Computed values

At the N12 level, Ir7NiSn2Ge2 in Cm (remark: doubtful: it includes the strain energy of another functional's geometry) shows an Ir7NiGe4–Ir7NiSn4 mixing energy (C2/m endmembers as reference) of 9.157 meV/atom.